PBE predicts that the (10-10) layered hexagonal AlN surface [P6_3/mmc, hexagonal] (17.2 Å film) has a surface energy of 1.86 J/m².
MACE-MPA-0 (machine-learned potential) gives the (11-20) surface of Pb3C2Ge [P3m1] (5.9 Å film) a surface energy of -0.26 J/m².
revPBE predicts that the (100) face of Ca-Au-Pb compound Ca2Au2Pb [P4/mbm, tetragonal] (11.9 Å film) (remark: doubtful: it includes the strain energy of another functional's geometry) has a surface energy of 0.64 J/m².
PBEsol gives the (100) face of Th-Bi compound ThBi2 [P4/nmm, tetragonal] (6.8 Å film) a surface energy of 1.04 J/m².
PBE gives the (101) L10 CuNi surface [P4/mmm, tetragonal] (10.0 Å film) (remark: doubtful: it includes the strain energy of another functional's geometry) a surface energy of 1.87 J/m².
PBEsol gives the (001) MnP-type CrP surface (11.9 Å film) (remark: doubtful: it includes the strain energy of another functional's geometry) a surface energy of 2.63 J/m².
PET-OMat-S (machine-learned potential) gives the (100) face of Sc2InN3 (scandium indium nitride) [C2/m, monoclinic] (9.5 Å film) a surface energy of 1.98 J/m².
PBEsol gives the (11-20) face of Cu-Zn compound Cu6Zn [R-3m, rhombohedral] (3.8 Å film) a surface energy of 1.77 J/m².